Simulation summary

Formula & Symmetry & Functional & Result & lab value \\
\hline
MnFeAsO6 & P-421m & DFT (r2SCAN) & computed minimum direct energy gap 0.86 eV & - \\
ordered Y$_{2}$Te$_{1.5}$Se$_{1.5}$ & R3m & hybrid DFT (HSE06) & computed minimum direct energy gap 2.13 eV & - \\
Na$_{2}$CdH$_{4}$ & Fd$\bar{3}$m & DFT (r2SCAN) & computed minimum direct energy gap 3.36 eV & - \\
UO$_{2}$Cl & Cmmm & r2SCAN+rVV10 & computed minimum direct energy gap 1.27 eV & - \\
Rb2O2 & Immm & DFT (r2SCAN) & computed minimum direct energy gap 2.34 eV & - \\
TlNO$_{3}$ (thallium mononitrate) & R3m & hybrid DFT (HSE06) & computed minimum direct energy gap 4.94 eV; density ρ 4.73 g/cm^3; E$_{hull}$ (compound itself excluded from the hull) -120 meV per atom & TlNO3 (orthorhombic, Pnma): density 5.55 g/cm³ \\
CuPdF4 & P21 & r2SCANh & computed minimum direct energy gap 2.51 eV; density ρ 5.44 g/cm^3 & - \\
MnF$_{4}$ (manganese(IV) fluoride) & Cmce & hybrid DFT (HSE06) & computed minimum direct energy gap 3.20 eV & - \\